HSE06 hybrid DFT gives a complex of H in an interstitial position and C on the Si site in 4H-SiC (4H polytype, charge 0, spin 1/2, on the hexagonal site of Si, about Cs symmetry, nucleus: C with 4 Si at 1.88 to 1.89 Å, 4.35 Å from the atom with the most spin, mean of 2 alike) a principal ¹³C hyperfine value (smallest in size) of 18.0 MHz, a principal ¹³C hyperfine value (middle in size) of 18.0 MHz, a principal ¹³C hyperfine value (largest in size) of 23.0 MHz and a core-polarization part of the isotropic ¹³C hyperfine coupling of -1.27 MHz.